DFT results

Formula; Symmetry; Theory; Remark; Formation energy [eV per atom]
HfZrNbN3; P2_1/m, no. 11; revTPSS; doubtful: it includes the strain energy of another functional's geometry; -1.59